compound; space group; system; theory; remark; result
GaInSSe2; -; isolated sheet, two layers, parallel, Se over Se; rev-vdW-DF2; doubtful: the k-mesh, or the interpolation on it, may be too coarse; workfunction 4.50 eV
rhombohedral GaIr3Er2; #166; -; DFT-PBEsol; -; E_form -0.81 eV atom⁻¹
rhombohedral ordered Ta0.5Nb0.5S2; #160; 2 + 2 superlattice; HSE06+D3(BJ); -; computed energy gap 0.00 eV
ErIrGe3; I4mm; -; BEEF-vdW; -; E_form -0.51 eV atom⁻¹